[r2SCAN] non-crystalline InGaZnO4, O atom (bonded to 1 In, 1 Ga and 2 Zn; 2.96 Å from the defect) at interstitial H (charge +1; as a hydroxyl; nearest metals Zn at 2.4 Å, Zn at 2.5 Å, Zn at 2.5 Å, In at 2.7 Å and Ga at 2.9 Å) (remark: not checked against measurements; a learned potential made the glass; without the cell's charged background, about 0.2 eV higher per unit of positive charge; with the core hole its sign may differ): ΔE_B(O 1s, initial state) with respect to the pristine-film O average = -0.15 eV, initial-state O 1s core-level binding energy shift relative to the same atom in the defect-free structure = 0.07 eV
[r2SCAN] amorphous In-Zn-O with In:Zn = 1:5, O atom (neighbours Zn at 1.97 Å (which has 4 O), Zn at 1.98 Å (4 O), Zn at 2.00 Å (3 O), In at 2.14 Å (5 O); 3.66 Å from the defect) at an O vacancy (charge 0; the missing O was bonded to 1 In and 3 Zn; nearest metals Zn at 1.6 Å, Zn at 1.7 Å, In at 2.2 Å, Zn at 2.6 Å and Zn at 3.1 Å) (remark: not checked against measurements; a learned potential made the glass; with the core hole its sign may differ): ΔE_B(O 1s, initial state) with respect to the pristine-film O average = 0.57 eV, initial-state O 1s core-level binding energy shift relative to the same atom in the defect-free structure = 0.33 eV
[r2SCAN] amorphous In-Ga-Zn oxide (In:Ga:Zn = 3:1:1), O atom (bonded to 4 In; 3.47 Å from the defect) at an O vacancy (charge 0; the missing O was bonded to 2 In and 1 Ga; nearest metals Ga at 1.6 Å, In at 1.9 Å, In at 2.6 Å, In at 3.5 Å and In at 3.7 Å) (remark: not checked against measurements; a learned potential made the glass; it may ionize in a larger cell; with the core hole its sign may differ): ΔE_B(O 1s, initial state) with respect to the pristine-film O average = -0.20 eV, initial-state O 1s core-level binding energy shift relative to the same atom in the defect-free structure = 0.05 eV
[r2SCAN] amorphous In-Zn-O with In:Zn = 1:1, O atom (bonded to 2 In and 2 Zn; 3.06 Å from the defect) at an O vacancy (charge 0; the missing O was bonded to 3 In; nearest metals In at 1.8 Å, In at 1.9 Å, In at 2.7 Å, Zn at 3.0 Å and Zn at 3.3 Å) (remark: not checked against measurements; a learned potential made the glass; with the core hole its sign may differ): ΔE_B(O 1s, initial state) with respect to the pristine-film O average = 0.26 eV, initial-state O 1s core-level binding energy shift relative to the same atom in the defect-free structure = 0.02 eV
[r2SCAN] a-InGaZnO (In:Ga:Zn = 1:1:4), O atom (bonded to 1 Ga and 3 Zn; 3.60 Å from the defect) at interstitial H (charge -1; as a hydroxyl; nearest metals Zn at 2.4 Å, Zn at 2.5 Å, Ga at 2.5 Å, Ga at 2.8 Å and In at 3.2 Å) (remark: not checked against measurements; a learned potential made the glass; it may ionize in a larger cell; metals trap two of the electrons, and in HSE06 such forms are almost never as stable as charge +1; includes a lasting rearrangement of the glass; without the cell's charged background, about 0.2 eV higher per unit of positive charge; with the core hole its sign may differ): ΔE_B(O 1s, initial state) with respect to the pristine-film O average = 0.16 eV, initial-state O 1s core-level binding energy shift relative to the same atom in the defect-free structure = -0.11 eV
[r2SCAN] amorphous Ga2O3, O atom (bonded to 3 Ga; 2.30 Å from the defect) at interstitial H (charge -1; as a hydroxyl; nearest metals Ga at 2.4 Å, Ga at 2.4 Å, Ga at 2.8 Å, Ga at 3.2 Å and Ga at 3.4 Å) (remark: not checked against measurements; a learned potential made the glass; metals trap two of the electrons, and in HSE06 such forms are almost never as stable as charge +1; includes a lasting rearrangement of the glass; without the cell's charged background, about 0.2 eV higher per unit of positive charge; with the core hole its sign may differ): ΔE_B(O 1s, initial state) with respect to the pristine-film O average = -0.32 eV, initial-state O 1s core-level binding energy shift relative to the same atom in the defect-free structure = -0.89 eV
[r2SCAN] amorphous In-Ga-Zn oxide (In:Ga:Zn = 1:1:2), O atom (neighbours Ga at 1.88 Å (which has 4 O), Zn at 1.94 Å (4 O), Zn at 2.03 Å (5 O), In at 2.26 Å (5 O)), defect-free, quenched sample 6 (remark: not checked against measurements; a learned potential made the glass): ΔE_B(O 1s, initial state) with respect to the pristine-film O average = 0.09 eV
[r2SCAN] amorphous In-Zn-O with In:Zn = 1:2, O atom (bonded to 2 In and 2 Zn; to 2 In and 1 Zn without the defect; 1.76 Å from the defect) at interstitial H (charge -1; as a hydroxyl; nearest metals Zn at 2.4 Å, In at 2.4 Å, In at 2.8 Å, Zn at 3.0 Å and In at 3.0 Å) (remark: not checked against measurements; a learned potential made the glass; it may ionize in a larger cell; metals trap two of the electrons, and in HSE06 such forms are almost never as stable as charge +1; without the cell's charged background, about 0.2 eV higher per unit of positive charge; with the core hole its sign may differ): ΔE_B(O 1s, initial state) with respect to the pristine-film O average = -0.49 eV, initial-state O 1s core-level binding energy shift relative to the same atom in the defect-free structure = 0.13 eV
[r2SCAN] amorphous In-Ga-O with In:Ga = 3:1, O atom (bonded to 2 In and 1 Ga; 2.94 Å from the defect) at interstitial H (charge +1; as a hydroxyl; nearest metals In at 2.5 Å, In at 2.7 Å, In at 2.7 Å, In at 2.9 Å and In at 3.2 Å) (remark: not checked against measurements; a learned potential made the glass; without the cell's charged background, about 0.2 eV higher per unit of positive charge; with the core hole its sign may differ): ΔE_B(O 1s, initial state) with respect to the pristine-film O average = -0.02 eV, initial-state O 1s core-level binding energy shift relative to the same atom in the defect-free structure = 0.09 eV
[r2SCAN] a-InGaZnO (In:Ga:Zn = 2:1:3), O atom (bonded to 3 In and 1 Ga; 3.50 Å from the defect) at interstitial H (charge -1; as a hydroxyl; nearest metals Zn at 2.4 Å, Ga at 2.5 Å, In at 2.7 Å, In at 2.7 Å and In at 2.7 Å) (remark: not checked against measurements; a learned potential made the glass; metals trap two of the electrons, and in HSE06 such forms are almost never as stable as charge +1; includes a lasting rearrangement of the glass; without the cell's charged background, about 0.2 eV higher per unit of positive charge; with the core hole its sign may differ): ΔE_B(O 1s, initial state) with respect to the pristine-film O average = 0.42 eV, initial-state O 1s core-level binding energy shift relative to the same atom in the defect-free structure = -0.06 eV
[r2SCAN] a-InGaZnO (In:Ga:Zn = 5:1:3), O atom (neighbours In at 2.07 Å (which has 5 O), In at 2.09 Å (6 O), In at 2.20 Å (6 O); 3.6 Å from the defect) at an O vacancy (charge 0; the missing O was bonded to 2 In, 1 Ga and 1 Zn; nearest metals In at 1.6 Å, In at 2.0 Å, Zn at 2.5 Å, Ga at 2.8 Å and Zn at 3.6 Å) (remark: not checked against measurements; a learned potential made the glass; with the core hole its sign may differ): ΔE_B(O 1s, initial state) with respect to the pristine-film O average = -0.22 eV, initial-state O 1s core-level binding energy shift relative to the same atom in the defect-free structure = -0.48 eV
[r2SCAN] amorphous In-Ga-Zn oxide (In:Ga:Zn = 10:1:1), O atom (bonded to 4 In; 3.93 Å from the defect) at an O vacancy (charge 0; the missing O was bonded to 4 In; nearest metals In at 2.0 Å, In at 2.0 Å, In at 2.5 Å, In at 3.0 Å and Zn at 3.4 Å) (remark: not checked against measurements; a learned potential made the glass; it may ionize in a larger cell; with the core hole its sign may differ): ΔE_B(O 1s, initial state) with respect to the pristine-film O average = 0.01 eV, initial-state O 1s core-level binding energy shift relative to the same atom in the defect-free structure = -0.03 eV